Simulation summary

orthorhombic MgPb (Pmma), (100)-oriented surface, 8.0 Å thin film | r2SCAN+rVV10 (remark: doubtful: it includes the strain energy of another functional's geometry) | surface energy γ: 0.52 J m⁻²
InGa2AlP4 (Cm), (010) surface, 3.9 Å film | DFT (r2SCAN) | surface energy γ: 0.64 J m⁻²
monoclinic TaNbP2 (Cm), (010)-oriented surface, 6.6 Å thin film | DFT (r2SCAN) (remark: doubtful: it includes the strain energy of another functional's geometry) | surface energy γ: 2.78 J m⁻²
trigonal Pb2SnS2Se (P3m1), (11-20)-oriented surface, 4.3 Å thin film | DFT-PBE | surface energy γ: 0.14 J m⁻²
orthorhombic Fe2Co (Fmmm), (010)-oriented surface, 7.9 Å thin film | EAM (force field) | surface energy γ: 1.66 J m⁻²
tetragonal MnAu2 (I4/mmm), (001)-oriented surface, 17.2 Å thin film | DFT-PBE (remark: doubtful: it includes the strain energy of another functional's geometry) | surface energy γ: 1.17 J m⁻²
orthorhombic GeSiO4 (C2221), (110)-oriented surface, 15.2 Å thin film | SevenNet-l3i5 (machine-learned potential) | surface energy γ: 0.89 J m⁻²
monoclinic NaOH (P21/m), (010)-oriented surface, 10.1 Å thin film | DFT-PBEsol | surface energy γ: 0.41 J m⁻²